Simulation summary

[r2SCAN] Cd2CsNaP2 (space group P4mm): mean electron effective mass = 0.13 electron masses
[N12] Ag2MgSiTe4 (space group I-42m), -1.5% [110] uniaxial strain: mean electron effective mass = 0.11 electron masses
[rVV10] C4H4I2 (space group P-1): mean electron effective mass = 1.37 electron masses
[rev-vdW-DF2] beta-KrF2 (space group P42/mnm), at 3 GPa: mean electron effective mass = 0.87 electron masses
[r²SCAN+rVV10] InB2N3 (space group P63/m), at 2 GPa: mean electron effective mass = 0.29 electron masses
[r2SCAN] Ba2OS3Sn (space group Immm): mean electron effective mass = 0.34 electron masses
[r2SCAN] strontium tellurite (space group P21/c): mean electron effective mass = 1.32 electron masses
[PBEsol] O4TaTl (space group P2/c): mean electron effective mass = 0.60 electron masses
[EV93] Ga2N7Sc3Y2 (space group R3m), biaxial ε_∥ = +2.4%, (0001) plane: mean electron effective mass = 0.42 electron masses
[vdW-DF2] H5Rb4Tl (space group R-3m): mean electron effective mass = 0.75 electron masses
[HSE06+D3] C10H4Cl2N4Se4 (space group P21/c), on the lattice of C10H4Cl2N4S4: mean electron effective mass = 0.78 electron masses
[rev-vdW-DF2] C10H8I2N2Pt (space group C2/c), under 6 GPa (remark: doubtful): mean electron effective mass = 2.42 electron masses
[PBEsol+U] CdH12TeO9 (space group R3), at 3 GPa (remark: doubtful: the result may owe much to the strain of another method's geometry): mean electron effective mass = 1.48 electron masses
[MS-B86bl] perovskite cesium cadmium fluoride: mean electron effective mass = 0.43 electron masses
[PBEsol+D3] As2S2Se (space group R3m), biaxial ε_∥ = -1%, (0001) plane: mean electron effective mass = 0.19 electron masses
[PBEsol] PbZn3SSe3 (space group P3m1), on the lattice of PbCd3SSe3: mean electron effective mass = 0.18 electron masses
[HISS] H4PtSr (space group Immm): mean electron effective mass = 0.30 electron masses
[LDA] C4H8N3O4As (space group P1) (remark: doubtful): mean electron effective mass = 4.90 electron masses
[PBEsol] baddeleyite-type titanium dioxide (space group P21/c), +1% [010] uniaxial strain: mean electron effective mass = 1.63 electron masses [experimental value: unstrained TiO2 (anatase, I41/amd): electron mass 1 m_e (smallest effective mass, slightly oxygen-deficient)]
[r²SCAN+D4] C6H4N2O (space group P21/c), at 0.5 GPa (remark: doubtful: the result may have an error that comes from the set-up or the analysis): mean electron effective mass = 8.17 electron masses
[HSE06] GeN8Si2Ti3 (space group Cm), under 10 GPa: mean electron effective mass = 0.93 electron masses
[r2SCAN] Ag2HfWO6 (space group R3): mean electron effective mass = 1.26 electron masses
[HSE06+D3] C38H22 (space group P21/c): mean electron effective mass = 3.10 electron masses
[LDA] C4H10Se (space group P1), biaxial ε_∥ = +1%, (010) plane (remark: doubtful): mean electron effective mass = 1.51 electron masses
[r2SCAN] AlIn2N4Sc (space group I4/mmm): mean electron effective mass = 0.17 electron masses
[HSE06] CsRbSn2O3 (space group R-3m), +3.6% shear strain between [1-100] and [0001]: mean electron effective mass = 0.34 electron masses
[GLLB-SC] Ba2O6PbTi (space group Fm-3m), biaxial ε_∥ = +2%, (001) plane (remark: doubtful): mean electron effective mass = 0.42 electron masses
[HSE06] BaO8Se2Tl2 (space group R-3m), shear strain of +3.6% between the [0001] and [11-20] directions: mean electron effective mass = 0.91 electron masses
[r²SCAN+D3(BJ)] Bi2CaS4 (space group R-3m): mean electron effective mass = 0.31 electron masses
[HSE03] boron monoselenide (space group R-3m), under 2 GPa: mean electron effective mass = 0.32 electron masses
[rVV10] C2Sb2O6S2 (space group C2/c), at 6 GPa (remark: doubtful): mean electron effective mass = 1.17 electron masses
[HSE06+D3] C18H4F4N4S4 (space group P-1), under 3 GPa: mean electron effective mass = 1.57 electron masses